{"compound": "PbCd2SSe2", "space_group": "I-4m2", "method": "SevenNet-l3i5 (machine-learned potential)", "ΔEf [eV atom⁻¹]": -0.54}
{"compound": "CuBiS2", "space_group": "Amm2", "method": "DFT-PBE", "remark": "doubtful: it includes the strain energy of another functional's geometry", "ΔEf [eV atom⁻¹]": -0.10, "measured": "CuBiS2 (Pnma): formation enthalpy -138.2 kJ/mol (298 K, EMF)"}
{"compound": "LiCl", "space_group": "P63mc", "method": "PET-OMAD-S (machine-learned potential)", "ΔEf [eV atom⁻¹]": -1.86, "measured": "LiCl (Fm-3m): formation enthalpy -97.7 kcal/mol (single crystal, 298 K)"}
{"compound": "IrRhCo2", "space_group": "R-3m", "method": "DFT-PBE", "ΔEf [eV atom⁻¹]": 0.06}